Calculated properties

rev-vdW-DF2 gives an antiparallel HfS2/GaS heterobilayer with AbbA CbA stacking (HfS2 on top) (bottom-up stacking notation, uppercase anions, strained into a commensurate 1×1 cell) (remark: not checked against measurements; sensitive to the choice of valence shells) an E − E(AbbA BaC) of -15.26 meV per unit cell and an interlayer distance between facing atomic planes of 2.996 angstrom.